Computed values

Σ13(510) Mo grain boundary with C substituted at the tight site / r2SCAN (VASP, on a learned potential's structure, cutoff ev: 450, mesh ang: 32, semicore: True) / segregation energy per defect -1.43 eV / grain boundary energy 1.06 J/m2
a Σ27(115) grain boundary in Cu with S for its roomy atom / r2SCAN (VASP, on a learned potential's structure, cutoff ev: 450, mesh ang: 32) / segregation energy per defect -0.37 eV / grain boundary energy 0.45 J/m2